First-principles data

r2SCAN on HSE06 geometries predicts that a vacancy of B next to interstitial H in BN in F-43m (charge -1, spin 1/2, about Cs symmetry, nucleus: B with 4 N at 1.52 to 1.58 Å, 1.52 Å from the atom with the most spin) has an e²qQ/h for ¹¹B of 0.48 MHz and a spin-up minus spin-down electron count in the atom's Voronoi cell of -0.010 electrons.